alpha-aluminum(III) oxide (R-3c), Ag(i) center, charge +2, spin 1/2, about Ci symmetry, nucleus: O with 4 Al at 1.92 to 2.10 Å and 1 Ag at 2.07 Å, 2.07 Å from the atom with the most spin, mean of 4 alike; r²SCAN on HSE06 geometries; net spin on the atom (in its Voronoi cell) 0.137 electrons
Ga2O3 in the amorphous state, Ga atom (bonded to 4 O; to 5 O without the defect; 1.98 Å from the defect) at an O vacancy (charge +2; the missing O was bonded to 4 Ga; nearest metals Ga at 2.0 Å, Ga at 2.1 Å, Ga at 2.5 Å, Ga at 2.7 Å and Ga at 3.1 Å); r²SCAN (remark: not checked against measurements; a learned potential made the glass; without the cell's charged background, about 0.2 eV higher per unit of positive charge; with the core hole its sign may differ); initial-state Ga 1s binding-energy shift (relative to its element's mean in the defect-free film) 0.26 eV; initial-state Ga 1s binding-energy shift (relative to the same atom without the defect) 0.19 eV